Computed values

Pd_2 on low-temperature (α) cristobalite SiO2(101), 4.9 F·nm⁻², lowest-energy 3D or upright configuration by r²SCAN+rVV10 -> shortest Pd-Pd distance within the cluster 2.44 Å, shortest distance to a surface O atom 2.46 Å, net Bader charge on the cluster 0.08 e, net Hirshfeld spin moment on the cluster 1.8 μB, adhesion energy against the free cluster frozen in this shape (positive if bound) 0.66 eV